tin carbide in P4₂/mnm by PBEsol -> lowest optical phonon at the zone centre (negative if imaginary) 45.27 cm⁻¹
Cd₃MgS₂Se₂ in R3̄m by BEEF-vdW (remark: doubtful: it includes the strain energy of another functional's geometry) -> formation energy -0.73 eV/atom
Ba2Cd3Ag in R-3m by TPSS (remark: doubtful: it includes the strain energy of another functional's geometry) -> formation energy -0.24 eV/atom
Zn₃BeS₃Te in P3m1 by PET-MAD-S 1.6 (machine-learned potential) -> formation energy -0.85 eV/atom
BeCsAs in C2/m by PET-MAD-S 1.6 (machine-learned potential) -> volume 29.4 Å³/atom
InBi₃Se₃Te₃ in R3m by r2SCAN+D3(BJ) -> formation energy -0.38 eV/atom
Ga₅InSb₆ in P3m1, -3% biaxial strain in the (10-10) plane, other dimensions held by HSE06 -> calculated smallest direct gap 0.268 eV
Ag₃Pt in P4/mmm by HSE06 -> volume 16.9 Å³/atom
Pd₃VTi₄ in P4/mmm by PBEsol -> volume 15.0 Å³/atom
In₂CuAg₃ in Pm by LDA -> volume 17.0 Å³/atom
LaSF in P4/nmm by PBEsol -> bulk modulus 102 GPa
Zn₃RuLa₂ in R3̄m by PBEsol+DMFT -> calculated band gap 0.00 eV